| Crystal | Space group | System | Functional | Remark | ⁴⁷Ti isotropic hyperfine coupling constant [MHz] | Dipolar hyperfine constant T for ⁴⁷Ti (A∥ = a_iso + 2T) [MHz] | Nuclear quadrupole coupling constant CQ of ⁴⁷Ti [MHz] | η | Local spin population from Voronoi analysis [electrons] | Ns↑ − Ns↓ in the atom's PAW sphere [electrons] |
|---|---|---|---|---|---|---|---|---|---|---|
| rutile TiO2 | P42/mnm | Zn on Ti's site, charge -1, spin 1/2, about Cs symmetry, nucleus: Ti with 6 O at 1.83 to 2.09 Å, 2.09 Å from the atom with the most spin | HSE06 | this charge is never the stable one | 3.43 | -0.18 | -19.5 | 0.03 | -0.018 | -0.001 |